DFT results

At the r2SCAN meta-GGA level, half-Heusler TmNiBi shows an energy of formation of -0.75 eV per atom.

According to r2SCAN meta-GGA, RuPdP in No. 129 has a net moment of 0.00 μB per atom.

At the r2SCAN meta-GGA level, TiWB2 in Pmc21 shows a volume of 10.2 Å³ per atom.

According to r2SCAN meta-GGA, NaSbTe$_{2}$ in No. 15 has a density of 4.97 g/cm³, an energy above competing phases of -30 meV/atom and a cohesive energy of 2.58 eV/atom. Measurements on NaSbTe2 (cubic, Fm-3m) find a density of 5.24 g/cm³ (calculated from lattice parameters; quenched, metastable).

According to r2SCAN+rVV10, NaAu$_{3}$S$_{2}$ in No. 72 has a density of 8.35 g/cm³, an energy above competing phases of 5 meV/atom and a cohesive energy of 3.52 eV/atom.

According to r2SCAN meta-GGA, Li$_{2}$Fe$_{5}$S$_{8}$ in No. 1 has a gain of a non-collinear order over the lowest collinear one of 0.0 meV per magnetic atom, a gain of a non-collinear order with the crystal held of 0.0 meV per magnetic atom, a gain of a non-coplanar order over the lowest flat or collinear one of 0.0 meV per magnetic atom, a gain of the lowest order found, collinear or not, over the try's own of 0.0 meV per magnetic atom, a net moment per magnetic atom with spins free to turn of 0.80 μB and a magnetisation with spins free to turn of 0.15 T.

At the r2SCAN+U level, La2CoMnO6 in C2/m shows a calculated band gap of 1.47 eV.

At the r2SCAN+D4 level, C$_{3}$NI in No. 11 shows a density of 2.76 g/cm³ and an energy above competing phases of 857 meV/atom.

At the HSE06 hybrid DFT level, Lu$_{2}$AuO$_{2}$Br$_{3}$ in No. 2 shows a calculated band gap of 3.92 eV.

At the r2SCAN+U level, Na$_{2}$AgFe$_{3}$O$_{6}$ in No. 166 shows an energy of formation of -1.59 eV per atom.

According to r2SCAN+D4, NH3Cl2 in R3m has a volume of 12.2 Å³ per atom.

According to the learned potential PET-OMat (on structures that it relaxed and DFT didn't), LiCoMnO$_{4}$ in No. 74 (ion: Li, by: vacancy) has a migration barrier for Li by vacancies, by a learned potential of 0.40 eV and a migration barrier for Li by vacancies in all three directions, by a learned potential of 0.42 eV.